Calculated properties

NaBa2PuO6 (space group P21/c) was studied in r2SCAN meta-GGA, where its DOS effective mass m_d* for holes equals 6.99 m₀, its energy separation between the highest and second-highest valence bands at the VBM k-point equals 0.12 eV and its closest approach in energy of the top valence band to the next lower band around the VBM equals 0.01 eV.